Simulation summary

Compound, Case, Method, Mean distance to the nearest neighbour [Å], Mean distance from the As site to its 6 nearest neighbours [Å]
rock-salt indium(III) arsenide, lattice parameters set to InP values, DFT (PBEsol), 2.728, 2.728